a learned potential, on a structure that the potential relaxed and DFT didn't gives intermetallic LiMg<sub>2</sub>Pt<sub>3</sub> in P6<sub>3</sub>/mmc, hexagonal a volume of the MLFF-optimized structure without DFT optimization of 15.55 Å^3/atom, an E<sub>f</sub> (MLIP energy and geometry, not DFT-relaxed) of -0.612 eV per atom and a machine-learned force field energy above the hull of competing phases (MLFF-optimised geometry, not optimised by DFT) of 118 meV atom⁻¹.
DFT-r2SCAN gives the (010) surface of LiGaAlSbO6 in Pna21 a semilocal IP of 7.99 eV and a semi-local DFT electron affinity (EA) of 4.68 eV.
DFT-r2SCAN gives monoclinic HfO<sub>2</sub> a hydrogenic donor binding energy of 133.5 meV, an orbit radius of a donor electron in the hydrogenic model of 3.2 angstrom and a static relative permittivity ε<sub>r</sub> screening a point charge of 17.5.
DFT-r2SCAN gives SiPoO<sub>4</sub> in I4<sub>1</sub>/amd, tetragonal a r2SCAN electronic dielectric constant of 4.59.